Simulation summary

Formula; Symmetry; System; Theory; Mean screening shift of the Ir 4f7/2 core level [eV]
hexagonal Re6OsIr; P-6m2, No. 187; element: Ir; r²SCAN; 0.20